First-principles data

Task: estimate the r2SCAN meta-GGA result for tin at the Σ5 (210)[001] symmetric tilt grain boundary in fcc rhodium (solute on the Rh site 1.2 Å away from the interface plane, boundary area of 0.81 nm² per solute atom) (remark: this method missed its lab check).
Answer: E_seg relative to a substitutional site in bulk Rh (negative if bound) -0.47 eV